1. Na5Fe4O9 [Imm2]: r2SCAN+U total magnetic moment per atom 0.1 μ_B/atom
2. RbLaSe2 [R-3m]: GGA-PBE total magnetic moment per atom 0.0 μ_B/atom
3. U2BeSi [Pmn21]: r²SCAN total magnetic moment per atom 0.0 μ_B/atom
4. Bi2AlTe2Br5 [P-1]: r2SCAN+D4 total magnetic moment per atom 0.0 μ_B/atom
5. BaCrF4 [Fddd]: r2SCAN+U total magnetic moment per atom 0.7 μ_B/atom
6. V6GaSi [Pm-3]: GGA-PBE total magnetic moment per atom 0.1 μ_B/atom
7. Ca2Mn2CuAs3 [P6_3/mmc]: r²SCAN total magnetic moment per atom 0.0 μ_B/atom
8. Sm3AuO6 [P-1]: r²SCAN (remark: 4f moments left out) total magnetic moment per atom 0.0 μ_B/atom
9. IrTeBr [C2/m]: optB86b-vdW total magnetic moment per atom 0.0 μ_B/atom
10. SrB2O3F2 [P2_1]: GGA-PBE total magnetic moment per atom 0.0 μ_B/atom
11. Sr3IrI3 [I4132]: r2SCAN+rVV10 total magnetic moment per atom 0.0 μ_B/atom
12. ordered Rb0.6Na0.4YO2 [C2/m]: r²SCAN total magnetic moment per atom 0.0 μ_B/atom
13. RbLuHfO4 [P2_1/m]: HSE total magnetic moment per atom 0.0 μ_B/atom
14. RbMnH3 [R-3m]: r2SCAN+rVV10 total magnetic moment per atom 0.0 μ_B/atom
15. CrNbOF5 [P1]: r2SCAN+U total magnetic moment per atom 0.0 μ_B/atom
16. NiB [Pbca]: r²SCAN total magnetic moment per atom 0.0 μ_B/atom
17. SrNiH3 [Pm-3m]: r²SCAN total magnetic moment per atom 0.0 μ_B/atom
18. Li3Mn(CN2)N [P4/nmm]: r2SCAN+rVV10 total magnetic moment per atom 0.2 μ_B/atom
19. CeTa3O9 [Pmmm]: r²SCAN total magnetic moment per atom 0.0 μ_B/atom
20. HfCoGe [Pnma]: GGA-PBE total magnetic moment per atom 0.0 μ_B/atom
21. Tl2HgF4 [I4/mmm]: HSE total magnetic moment per atom 0.0 μ_B/atom
22. CaNiSi2 [Cmcm]: GGA-PBE total magnetic moment per atom 0.0 μ_B/atom
23. Be3B [P-3m1]: GGA-PBE total magnetic moment per atom 0.0 μ_B/atom
24. CuGa6Sb7Te8Cl24 [P-1]: r2SCAN+D4 total magnetic moment per atom 0.0 μ_B/atom